Computed values

rev-vdW-DF2 gives one Co atom on free-standing monolayer 1H-NbS2 with two S vacancies, one in each face and as close as they can be (where it lands) a Bader charge of Co of -0.46 e, a Hirshfeld moment of Co of 0.00 μB, a net spin moment of 0 μB and a shortest Co-Nb distance of 2.31 Å. r2SCAN on HSE06 geometries predicts that the Zn_Si–Cuᵢ pair in Si (silicon) (charge 0, spin 1/2, about Cs symmetry, nucleus: Cu with 1 Zn at 2.32 Å and 7 Si at 2.52 to 2.89 Å, part of the defect, 2.53 Å from the atom with the most spin) has a net spin on the atom (in its Voronoi cell) of 0.056 electrons. r2SCAN meta-GGA gives F-decorated O vacancy near the interface of amorphous Al₂O₃ on amorphous In₃GaZn₂O₈ (0.4 Å into the amorphous In3GaZn2O8 from interface 1) (remark: one site in one model; shallow levels aren't counted) a stable charge across the gap of amorphous In3GaZn2O8 of 1 e. PBEsol ΔSCF on r2SCAN+rVV10 geometries predicts that an Al atom (bonded to H and 2 C, and to N of the surface) of intact adsorbed AlHMe2 on (0001) surface of β-Si₃N₄ with NH₂ and NH coverages of 6.0 and 6.0 nm⁻² (coverage 0.67 per nm²) (remark: not checked against measurements) has a core-level Al 2p3/2 binding-energy shift (relative to Al bonded to H and 2 C in gaseous AlHMe2) of -3.54 eV. PBEsol + Boltzmann transport with electron-phonon scattering gives cubic In₃La (Pm-3m, No. 221) (remark: the same calculation in r2SCAN missed its lab check) a phonon-limited resistivity at 295 K of 16.1 μΩ cm and an electron mean free path at 295 K, as ρλ over the phonon-limited resistivity of 7.50 nm. r2SCAN+rVV10 predicts that calcium-doped ZrO₂ in the polar Pca2_1 phase, Ca on 3.12% of cation sites with compensating V_O on 1.56% of O sites ((111) film at 0% biaxial strain, one quasi-random Zr31CaO63 cell, uniform polarization reversal with the polar and spacer layers swapping roles) has a mean travel of the anions relative to the cations of 0.539 Å and an effective charge of an anion over its travel of -1.97 e. HSE06 ΔSCF on r2SCAN geometries gives an O atom (neighbours Zn at 1.90 Å (which has 4 O), Zn at 1.98 Å (4 O), Zn at 2.01 Å (4 O), Zn at 2.04 Å (4 O); 2.97 Å from the defect) at an O vacancy holding one H (charge +1; as H on metal; the missing O was bonded to 2 In and 2 Zn; nearest metals In at 1.9 Å, In at 2.4 Å, Zn at 2.8 Å, Zn at 2.8 Å and Zn at 3.0 Å) in amorphous InGaZnO4 (cooled at 270 K/ps) (remark: not checked against measurements; a learned potential made the glass; without the cell's charged background, about 0.2 eV higher per unit of positive charge) a core-level O 1s binding-energy shift (relative to its element's mean in the defect-free film) of 0.75 eV. r2SCAN+SOC + Boltzmann transport with a constant relaxation time predicts that orthorhombic HfSb (Cmcm, No. 63) (r2SCAN structure, axes a < b < c) (remark: the same calculation in r2SCAN missed its lab check on Hall coefficients for a constant mean free path; the mean Hall coefficient's sign depends on the scattering that is assumed) has an ordinary weak-field Hall coefficient at 295 K (negative if electron-like) (field along a) of -2.61 ×10⁻¹⁰ m³/C, an ordinary weak-field Hall coefficient at 295 K (negative if electron-like) (field along b) of 4.90 ×10⁻¹⁰ m³/C, an ordinary weak-field Hall coefficient at 295 K (negative if electron-like) (field along c) of -4.18 ×10⁻¹⁰ m³/C and an ordinary weak-field Hall coefficient at 295 K (negative if electron-like) (averaged over directions) of -0.628 ×10⁻¹⁰ m³/C. r2SCAN with HSE06 band edges gives Se_O in B-tantalum(V) oxide (C2/c, No. 15) (on the 8f site with 2 Ta neighbours at a mean 1.92 Å) (remark: an unsure finite-size correction; the host's gap is unsure) a transition level above valence band (+6/+4) of 1.83 eV and a transition level below conduction band (+6/+4) of 2.91 eV. rev-vdW-DF2 predicts that 3L MoSe₂ (AbA/BcB/AbA) (sites lettered from the bottom, anions in capitals, doped by two symmetric gates, carriers at 300 K, atoms held fixed) (remark: not checked against measurements) has a share of the carriers on layer 1 from the bottom with 1×10¹³ electrons per cm² of 0.30, a share of the carriers on layer 2 from the bottom with 1×10¹³ electrons per cm² of 0.40, a share of the carriers on layer 3 from the bottom with 1×10¹³ electrons per cm² of 0.30, a share of the carriers on layer 1 from the bottom with 3×10¹³ electrons per cm² of 0.32, a share of the carriers on layer 2 from the bottom with 3×10¹³ electrons per cm² of 0.36 and a share of the carriers on layer 3 from the bottom with 3×10¹³ electrons per cm² of 0.32. CCSD(T)//ωB97X-D3(BJ) gives gaseous CpH (name: cyclopentadiene) a vertical ionization energy of 8.77 eV and an adiabatic ionization energy of 8.54 eV. ωB97M-V//ωB97X-D3(BJ) predicts that the gas-phase dissociative electron attachment e⁻ + HNEtMe → C2H5⁻ + NHMe (parent molecule: ethylmethylamine) (remark: not checked against measurements) has a thermochemical threshold energy at 0 K of 3.68 eV. r2SCAN meta-GGA predicts that Ni at the Σ5 (210)[001] symmetric tilt grain boundary in fcc Rh (substituting on the most open Rh site, one solute atom per 0.81 nm²) (remark: this method missed its lab check) has a segregation energy from a substitutional site in bulk Rh (negative if bound) of 0.21 eV. r2SCAN meta-GGA predicts that a Zn atom (bonded to 4 O; 3.67 Å from the defect) at interstitial H (charge -1; as a hydroxyl; nearest metals In at 2.6 Å, In at 2.7 Å, In at 3.0 Å, In at 3.0 Å and In at 3.1 Å) in amorphous In-Ga-Zn oxide (In:Ga:Zn = 3:1:2) (remark: such values missed their lab check; a learned potential made the glass; the structure isn't a minimum in HSE06; it may ionize in a larger cell; metals trap two of the electrons, and in HSE06 such forms are almost never as stable as charge +1; includes a lasting rearrangement of the glass) has a quadrupole coupling C_Q of ⁶⁷Zn of 32.1 MHz and a field-gradient asymmetry η of 0.50. harmonic transition-state theory on rev-vdW-DF2 gives the surface reaction AlH(ads) → Al(ads) + H(ads) on W(110) (remark: this method missed its lab check on barriers) a log10 of the forward rate constant in s⁻¹ (200 °C) of 12.6, a log10 of the forward rate constant in s⁻¹ (300 °C) of 12.7, a log10 of the forward rate constant in s⁻¹ (400 °C) of 12.7 and a log10 of the backward rate constant in s⁻¹ (300 °C, per site at unit coverages) of 10.1. HSE06 on r2SCAN geometries gives heavily germanium-doped InAs (F-43m, 1.1×10²¹ dopant atoms/cm³ on 6.25% of the arsenic sites) (periodic array of neutral dopants, at the undoped r2SCAN+rVV10 lattice, no spin-orbit coupling) (remark: not checked against measurements) a Fermi level below the valence band edge of 0.263 eV and a Fermi level below the conduction band edge of 0.582 eV.